DFT results

When a substitutional nitrogen impurity (N_O) in low-density (4.75 g cm⁻³) amorphous InGaZnO4 (threefold O site in the pristine host, with Ga at 1.80 Å and Zn at 1.91 and 2.10 Å) is calculated with DD-PBE0 (remark: a learned potential made the glass; not checked against measurements, and a related check on crystals missed; one site in one model), the (+1/−1) transition level below the conduction band is 1.59 eV and the (+1/−1) transition level above the valence band is 2.67 eV.

We ran transition-state theory on rev-vdW-DF2//r2SCAN+rVV10 on the reaction O-SiH3* + NH3 → O-SiH2(NH2)* + H2 (co-reactant's ligand exchange; following O-H* + SiH3(NiPr2) → O-SiH3* + HNiPr2; the grafted Si is bonded to one O of the surface) on α-cristobalite SiO2(101) terminated by 4.9 non-geminal single silanol groups per nm² (1.63 nm² surface cell) (remark: r2SCAN+rVV10 missed its lab check on barriers; a higher saddle may lie on the way) and found that its log10 of the rate coefficient in s⁻¹ for crossing the barrier out of the adsorbed state at 300 °C is 0.2 and its log10 of the rate coefficient in s⁻¹ for crossing the barrier out of the adsorbed state at 400 °C is 1.6.